When Pb2RuSnO6 (P4/mmm) is calculated with rSCAN, the density of states within about 0.2 eV of the Fermi energy is 0.199 states/eV per atom, the spin polarization near the Fermi level is -87.28 % and the largest local spin magnetic moment μ_spin is 1.417 Bohr magnetons.